Simulation summary

We ran hybrid DFT (HSE06) on Ni$_{7}$V [#187] and found that its near-Fermi-level density of states (DOS, window half-width ≈ 0.4 eV) is 0.797 states/eV per atom.
We ran DFT (r2SCAN) on HfScSb [#129] and found that its cell length a is 4.202 Å and its length of lattice vector c is 7.761 Å.
We ran HSE12s on VMgO$_{3}$(010) surface [#63] (film thickness 10.1 Å) (remark: doubtful: it includes the strain energy of another functional's geometry) and found that its surface energy per unit area is 0.84 J m⁻².
We ran DFT (PBEsol) on USbTe(100) surface [#129] (film thickness 6.4 Å) and found that its surface energy per unit area is 1.00 J m⁻².
When WTiP$_{2}$(11-20) surface [#164] (film thickness 11.2 Å) is calculated with r²SCAN+SOC, the E$_{vac}$ − E$_{F}$ is 4.42 eV.
We ran HSE06+D3(BJ) on the neutral point defect V$_\text{Ta}$ in TaZr$_{2}$Se$_{5}$Te [#1] (36-site supercell, all Δμ = 0 relative to the elemental phases) (remark: doubtful: it includes the strain energy of another functional's geometry) and found that its defect formation energy is 2.98 eV.
When Ru2InPb3 [Fmmm] is calculated with optB86b-vdW (remark: doubtful: it includes the strain energy of another functional's geometry), the enthalpy of mixing ΔH$_{mix}$ from the P4/mmm end members RuIn$_{2}$ and RuPb$_{2}$ is 13.43 meV atom⁻¹.
We ran DFT-LDA on the neutral point defect V$_\text{Sn}$ (site 2 of 2) in Sn$_{4}$CaSe$_{5}$ [#71] (30-site supercell, all Δμ = 0 relative to the elemental phases) and found that its defect formation energy is 0.89 eV.